Computed values

1. polar orthorhombic (Pca21) Hf0.5Zr0.5O2 with Tb on 6.25% of the cation sites and compensating vacancies on 1.56% of the O sites, zero pressure, single Hf15Zr15Tb2O63 SQS realization, lowest switching path found with all atoms free to move independently, 32 f.u.: r2SCAN+rVV10 (remark: not checked against measurements) switching barrier 42.0 meV per formula unit
2. wurtzite GaN co-doped with Mg (16.7% of cation sites) and Hf (16.7% of cation sites), 0% biaxially strained (0001) film, disorder represented by a single Ga32Mg8Hf8N48 SQS, concerted polarization flip through the flat-layered hexagonal structure: DFT-LDA (remark: not checked against measurements) switching barrier 338.5 meV per formula unit, energy of the reversed state relative to the start, with the dopants left in place -1.7 meV per formula unit, spontaneous polarization (half the charge switched along c) 122.7 μC/cm²
3. polar orthorhombic (Pca21) Hf0.5Zr0.5O2 with Sc on 12.5% of the cation sites and compensating vacancies on 3.12% of the O sites, (001) film at -2% biaxial strain, one quasi-random Hf14Zr14Sc4O62 cell, lowest unconstrained path found for polarization reversal in 32 formula units: DFT (PBEsol) (remark: not checked against measurements; the polar phase is strongly distorted) switching barrier 18.4 meV per formula unit
4. wurtzite GaN co-doped with Sr (16.7% of cation sites) and Ge (16.7% of cation sites), zero pressure, single Ga32Sr8Ge8N48 SQS realization, lowest switching path found with all atoms free to move independently, 48 f.u.: DFT (PBEsol) (remark: not checked against measurements) switching barrier 68.8 meV per formula unit
5. wurtzite AlN co-doped with Ga (16.7% of cation sites) and Y (16.7% of cation sites), σ = 0, Al32Ga8Y8N48 SQS (one configuration), homogeneous P reversal, wurtzite → h-BN-like → inverted wurtzite: DFT-LDA (remark: not checked against measurements) switching barrier 223.5 meV per formula unit, energy of the reversed state relative to the start, with the dopants left in place 1.4 meV per formula unit
6. polar orthorhombic (Pca21) Hf0.5Zr0.5O2 with Ba on 3.12% of the cation sites and compensating vacancies on 1.56% of the O sites, (111) film with εxx = εyy = +2% in the film plane, one Zr16Hf15BaO63 SQS supercell, homogeneous reversal via space group Pbcm, O atoms traversing the cation planes: DFT-LDA (remark: not checked against measurements) switching barrier 155.5 meV per formula unit, energy of the reversed state relative to the start, with the dopants left in place 3.0 meV per formula unit, spontaneous polarization (half the charge switched along c) 67.1 μC/cm²
7. wurtzite AlN co-doped with Mg (8.33% of cation sites) and Zr (8.33% of cation sites), film orientation (0001), +2% biaxial strain, single quasi-random Al40Mg4Zr4N48 supercell, lowest unconstrained path located for switching 48 formula units: DFT (PBEsol) (remark: not checked against measurements) switching barrier 68.3 meV per formula unit
8. wurtzite GaN co-doped with Li (2.08% of cation sites) and Hf (4.17% of cation sites), zero pressure, single Ga45Hf2LiN48 SQS realization, lowest switching path found with all atoms free to move independently, 48 f.u.: HSE06 on r2SCAN+rVV10 geometries (remark: not checked against measurements) switching barrier 101.2 meV per formula unit
9. polar orthorhombic (Pca21) HfO2 with Al on 12.5% of the cation sites and Mo on 6.25% of the cation sites, stress-free, one quasi-random Hf26Al4Mo2O64 cell, uniform polarization reversal through the tetragonal structure: DFT-LDA (remark: not checked against measurements; the tetragonal structure is distorted) switching barrier 27.3 meV per formula unit, energy of the reversed state relative to the start, with the dopants left in place -13.8 meV per formula unit, spontaneous polarization (half the charge switched along c) 47.2 μC/cm²
10. polar orthorhombic (Pca21) ZrO2 with Er on 6.25% of the cation sites and compensating vacancies on 1.56% of the O sites, (111) epitaxial film, biaxial strain of 0%, alloy modelled by one Zr30Er2O63 SQS, spatially uniform switching where the spacer layers turn polar and the polar layers turn into spacers: DFT-LDA (remark: not checked against measurements) switching barrier 29.9 meV per formula unit, energy of the reversed state relative to the start, with the dopants left in place 16.2 meV per formula unit, spontaneous polarization (half the charge switched along c) 50.3 μC/cm²
11. polar orthorhombic (Pca21) HfO2 with La on 6.25% of the cation sites and Nb on 6.25% of the cation sites, (001) epitaxial film, biaxial strain of +2%, alloy modelled by one Hf28La2Nb2O64 SQS, spatially uniform switching where the spacer layers turn polar and the polar layers turn into spacers: r2SCAN+rVV10 (remark: not checked against measurements; the path passes a structure below both polar states) switching barrier 11.0 meV per formula unit
12. polar orthorhombic (Pca21) HfO2 with Sc on 6.25% of the cation sites and compensating vacancies on 1.56% of the O sites, (111) film at +2% biaxial strain, one quasi-random Hf30Sc2O63 cell, uniform polarization reversal with oxygen crossing the cation planes, through Pbcm: DFT (PBEsol) (remark: not checked against measurements) switching barrier 173.9 meV per formula unit, energy of the reversed state relative to the start, with the dopants left in place -3.7 meV per formula unit, spontaneous polarization (half the charge switched along c) 70.1 μC/cm²
13. wurtzite AlN co-doped with Mg (37.5% of cation sites) and W (12.5% of cation sites), σ = 0, Al24Mg18W6N48 SQS (one configuration), homogeneous P reversal, wurtzite → h-BN-like → inverted wurtzite: r2SCAN+rVV10 (remark: not checked against measurements; an electronic state is unsure; a structure wasn't relaxed in its final electronic state; a structure has almost no gap, so the k-mesh may be too coarse; sensitive to the k-mesh or electronic state) switching barrier 41.9 meV per formula unit, energy of the reversed state relative to the start, with the dopants left in place 29.0 meV per formula unit
14. ZrO2 (Pca2₁) doped with Ce at 12.5% of the cation sublattice, film orientation (111), -2% biaxial strain, single quasi-random Zr28Ce4O64 supercell, lowest unconstrained path located for switching 32 formula units: HSE06 on r2SCAN+rVV10 geometries (remark: not checked against measurements) switching barrier 8.1 meV per formula unit
15. Ta- and N-doped o-ZrO2 (Pca2₁), Ta on 6.25% of cation sites and N on 3.12% of anion sites, zero pressure, single Zr30Ta2O62N2 SQS realization, lowest switching path found with all atoms free to move independently, 32 f.u.: HSE06 on r2SCAN+rVV10 geometries (remark: not checked against measurements) switching barrier 40.6 meV per formula unit
16. HfO2 (Pca2₁) doped with Ce at 6.25% of the cation sublattice, film orientation (001), +1% biaxial strain, single quasi-random Hf30Ce2O64 supercell, lowest unconstrained path located for switching 32 formula units: DFT-LDA (remark: not checked against measurements; its saddle is one of uniform reversal) switching barrier 38.4 meV per formula unit
17. Pca2_1 ZrO2:(La,Sc) with 6.25% La and 6.25% Sc on the cation sublattice and 3.12% charge-compensating V_O on the O sublattice, zero external stress, single Zr28La2Sc2O62 SQS cell, concerted ferroelectric switching by O migration across the cation layers via Pbcm: DFT (PBEsol) (remark: not checked against measurements; a more distorted form of the stress-free polar phase is lower) switching barrier 126.5 meV per formula unit, energy of the reversed state relative to the start, with the dopants left in place -7.4 meV per formula unit, spontaneous polarization (half the charge switched along c) 68.4 μC/cm²
18. wurtzite AlN with Ti on 2.08% of the cation sites and C on 2.08% of the anion sites, stress-free, one quasi-random Al47TiCN47 cell, lowest unconstrained path found for polarization reversal in 48 formula units: r2SCAN meta-GGA (remark: not checked against measurements) switching barrier 88.7 meV per formula unit
19. polar orthorhombic (Pca21) ZrO2 with Ga on 6.25% of the cation sites and compensating vacancies on 1.56% of the O sites, (001) film with εxx = εyy = -2% in the film plane, one Zr30Ga2O63 SQS supercell, homogeneous reversal via space group Pbcm, O atoms traversing the cation planes: HSE06 on r2SCAN+rVV10 geometries (remark: not checked against measurements) switching barrier 136.4 meV per formula unit
20. HfO2 (Pca2₁) doped with Ti at 12.5% of the cation sublattice, biaxially strained (+2%) (111) film, single Hf28Ti4O64 SQS, coherent polarization reversal through the tetragonal structure: DFT-LDA (remark: not checked against measurements; the tetragonal structure is distorted) switching barrier 59.4 meV per formula unit, energy of the reversed state relative to the start, with the dopants left in place 5.6 meV per formula unit, spontaneous polarization (half the charge switched along c) 51.3 μC/cm²
21. ZrO2:N,F in the polar Pca21 orthorhombic phase, 3.12% N and 3.12% F anion-site substitution, uniform switching with interconversion of polar and spacer layers, Zr32O60N2F2 supercell, no external stress: HSE06 on r2SCAN+rVV10 geometries (remark: not checked against measurements) switching barrier 64.6 meV per formula unit
22. Pca2₁ ZrO2:N (3.12% anion-site substitution, 1.56% of O sites vacant for charge compensation), (111) thin film, ε_biaxial = +2%, Zr32O61N2 supercell, coherent switching via Pbcm with oxygen passing through the cation layers: r2SCAN meta-GGA (remark: not checked against measurements) switching barrier 169.0 meV per formula unit, energy of the reversed state relative to the start, with the dopants left in place 16.5 meV per formula unit, spontaneous polarization (half the charge switched along c) 71.6 μC/cm²
23. polar orthorhombic (Pca21) HfO2 with Mg on 6.25% of the cation sites and Ta on 12.5% of the cation sites, stress-free, single Hf26Ta4Mg2O64 special quasirandom structure, collective polarization reversal through the nonpolar tetragonal intermediate: DFT-LDA (remark: not checked against measurements; the tetragonal structure is distorted) switching barrier 70.9 meV per formula unit, energy of the reversed state relative to the start, with the dopants left in place -6.9 meV per formula unit, spontaneous polarization (half the charge switched along c) 56.0 μC/cm²
24. polar orthorhombic (Pca21) ZrO2 with Se on 6.25% of the anion sites, no applied stress, Zr32O60Se4 supercell, polarity inversion in 32 f.u. via the lowest-energy unconstrained route found: HSE06 on r2SCAN+rVV10 geometries (remark: not checked against measurements) switching barrier 30.4 meV per formula unit